DFT results

## triclinic In(SeO3)(OH) (P-1, No. 2)
r2SCAN meta-GGA results
average partial charge on indium by Bader partitioning: 2.07 e
average partial charge on hydrogen by Bader partitioning: 0.62 e
average partial charge on selenium by Bader partitioning: 2.07 e
average partial charge on oxygen by Bader partitioning: -1.19 e

## V6MoIr (Amm2)
r2SCAN meta-GGA results
average partial charge on vanadium by Bader partitioning: 0.50 e
average partial charge on molybdenum by Bader partitioning: -0.77 e
average partial charge on iridium by Bader partitioning: -2.21 e

## tetragonal FeCo4Ir (P4/mmm, No. 123)
r2SCAN meta-GGA results
average partial charge on iron by Bader partitioning: 0.26 e
average partial charge on cobalt by Bader partitioning: 0.09 e
average partial charge on iridium by Bader partitioning: -0.61 e

## monoclinic BaSr2MgI8 (P2/m, No. 10)
r²SCAN+rVV10 results
average partial charge on barium by Bader partitioning: 1.52 e
average partial charge on strontium by Bader partitioning: 1.55 e
average partial charge on magnesium by Bader partitioning: 1.69 e
average partial charge on iodine by Bader partitioning: -0.79 e

## orthorhombic Y2AuAs (Cmcm, No. 63)
r2SCAN meta-GGA results
average partial charge on yttrium by Bader partitioning: 1.78 e
average partial charge on gold by Bader partitioning: -1.67 e
average partial charge on arsenic by Bader partitioning: -1.89 e

## orthorhombic Hf2Zr3Al (Pmc2_1, No. 26)
r2SCAN meta-GGA results
average partial charge on hafnium by Bader partitioning: -0.15 e
average partial charge on zirconium by Bader partitioning: 0.43 e
average partial charge on aluminum by Bader partitioning: -0.99 e

## CaLaPdSi3 (Fmmm)
r2SCAN meta-GGA results
average partial charge on calcium by Bader partitioning: 1.44 e
average partial charge on lanthanum by Bader partitioning: 1.52 e
average partial charge on palladium by Bader partitioning: -1.15 e
average partial charge on silicon by Bader partitioning: -0.60 e

## orthorhombic Mo3MnB4 (Pmm2, No. 25)
r2SCAN meta-GGA results
average partial charge on molybdenum by Bader partitioning: 0.75 e
average partial charge on manganese by Bader partitioning: 0.75 e
average partial charge on boron by Bader partitioning: -0.75 e